First-principles data

Crystal & System & Functional & Remark & Result \\
\hline
an isolated pair of neutral Al and I atoms & lowest electronic state found, head-on collision, by centre-of-mass energy & scalar-relativistic PBE0 & not checked against measurements & distance of closest approach (at 1 eV) 1.866 Å; distance of closest approach (at 3 eV) 1.789 Å; distance of closest approach (at 10 eV) 1.617 Å; distance of closest approach (at 30 eV) 1.373 Å; distance of closest approach (at 100 eV) 1.051 Å; distance of closest approach (at 300 eV) 0.795 Å \\
single gas-phase pair of neutral Ar atoms & lowest state found, impact parameter b = 0, vs. E_cm & scalar-relativistic LDA & the same calculation in r2SCAN missed its lab check on noble gases' repulsion below 80 eV & distance of closest approach (at 1000 eV) 0.4543 Å; distance of closest approach (at 3000 eV) 0.2929 Å \\
an isolated pair of neutral In and Lu atoms & lowest electronic state found, head-on collision, by centre-of-mass energy & scalar-relativistic ωB97M-V & not checked against measurements & distance of closest approach (at 1000 eV) 0.728 Å; distance of closest approach (at 3000 eV) 0.536 Å \\
isolated neutral Sr–Ir atom pair & lowest state found, impact parameter b = 0, vs. E_cm & scalar-relativistic r2SCAN & not checked against measurements & distance of closest approach (at 300 eV) 0.946 Å; distance of closest approach (at 1000 eV) 0.707 Å; distance of closest approach (at 3000 eV) 0.519 Å \\